Calculated properties

Within r2SCAN, a two-dimensional crystal of WSTe is found to have a lattice constant a of 3.369 Å, a lattice constant b of 5.797 Å and a height between the outermost atoms of 3.679 Å.
Within r2SCAN, a S(As) center (site 1 of 2) in Al8P3As2Sb3 (Cm) (1 of 4 replaced) is found to have a lattice constant a of 26.60 Å, a lattice constant b of 4.099 Å, a lattice constant c of 7.080 Å, a mean distance from the doped site to its 4 nearest neighbours of 2.483 Å and a change in volume per atom of -0.881 %.
Within r2SCAN, a Pb(In) center (site 3 of 3) in InAlP2 (indium aluminum phosphide) (Pm) (1 of 6 replaced) is found to have a lattice constant a of 7.052 Å, a lattice constant b of 4.026 Å, a lattice constant c of 9.848 Å, a mean distance from the doped site to its 4 nearest neighbours of 2.680 Å and a change in volume per atom of 1.524 %.
Within r2SCAN, Bi substituting for Ta in CuAl2-type Ta2Ni (I4/mcm) (1 in 16) is found to have a lattice constant a of 6.213 Å, a lattice constant c of 4.868 Å, a mean distance from the doped site to its 15 nearest neighbours of 3.048 Å and a change in volume per atom of 1.323 %.